At the HSE06 level, the S–Cu complex (S_O–Cu_Zn) in wurtzite ZnO (space group P6_3mc, hexagonal) (charge +1, spin 1, about Cs symmetry, nucleus: Zn with 3 O at 1.94 to 1.95 Å and 1 S at 2.29 Å, 3.72 Å from the atom with the most spin, mean of 2 alike) (remark: the isotropic part lacks core polarization) shows a smallest-magnitude principal value of the ⁶⁷Zn hyperfine tensor of -2.26 MHz, an intermediate-magnitude principal value of the ⁶⁷Zn hyperfine tensor of -3.31 MHz and a ⁶⁷Zn HFC tensor eigenvalue of greatest magnitude of -4.36 MHz.
According to HSE06, W on In's site next to a vacancy of In in InGaZnO4 (space group P2/m) (Ga and Zn ordered in rows, charge -1, spin 1/2, on the In site with 6 O at a mean 2.19 Å and the In site with 6 O at a mean 2.19 Å, about C1 symmetry, nucleus: Zn with 4 O at 1.96 to 2.03 Å, 3.58 Å from the atom with the most spin) (remark: sensitive to the k-mesh; the isotropic part lacks core polarization) has a smallest-magnitude principal value of the ⁶⁷Zn hyperfine tensor of 4.73 MHz, an intermediate-magnitude principal value of the ⁶⁷Zn hyperfine tensor of 4.75 MHz and a ⁶⁷Zn HFC tensor eigenvalue of greatest magnitude of 5.65 MHz.
At the HSE06 level, As on N's site next to Zn on Ga's site in wurtzite GaN (space group P63mc) (charge 0, spin 1/2, about Cs symmetry, nucleus: Zn with 3 N at 1.96 Å and 1 As at 2.37 Å, part of the defect, 2.37 Å from the atom with the most spin) (remark: the isotropic part lacks core polarization) shows a smallest-magnitude principal value of the ⁶⁷Zn hyperfine tensor of -9.33 MHz, an intermediate-magnitude principal value of the ⁶⁷Zn hyperfine tensor of -45.6 MHz and a ⁶⁷Zn HFC tensor eigenvalue of greatest magnitude of -46.1 MHz.
According to HSE06, a substitutional Zn impurity at the Ge site (Zn_Ge) in rutile GeO2 (charge -1, spin 1/2, about D2h symmetry, nucleus: Zn with 6 O at 1.95 to 2.02 Å, part of the defect and with the most spin) (remark: the isotropic part lacks core polarization) has a smallest-magnitude principal value of the ⁶⁷Zn hyperfine tensor of -44.9 MHz, an intermediate-magnitude principal value of the ⁶⁷Zn hyperfine tensor of -45.1 MHz and a ⁶⁷Zn HFC tensor eigenvalue of greatest magnitude of -121 MHz.
At the HSE06 level, the Zn–Ca complex (Zn_Al–Ca_Al) in 2H-AlN (charge +1, spin 3/2, about Cs symmetry, nucleus: Zn with 4 N at 1.97 to 2.07 Å, part of the defect, 3.96 Å from the atom with the most spin) (remark: a state with opposed spins is lower; the ground state is unsure; the isotropic part lacks core polarization) shows a smallest-magnitude principal value of the ⁶⁷Zn hyperfine tensor of -8.91 MHz, an intermediate-magnitude principal value of the ⁶⁷Zn hyperfine tensor of -14.4 MHz and a ⁶⁷Zn HFC tensor eigenvalue of greatest magnitude of -16.0 MHz.